{"formula": "orthorhombic Ti₃NTe", "sg": "Cmcm", "case": "tungsten atom occupying a titanium lattice site (site 2 of 2), on 1 of 18 sublattice sites", "xc": "GGA-PBEsol", "N(E) within ~0.4 eV of EF [states/eV per atom]": 0.670}
{"formula": "Ca3Mg7In4", "sg": "P-1", "xc": "vdW-DF", "N(E) within ~0.4 eV of EF [states/eV per atom]": 0.478}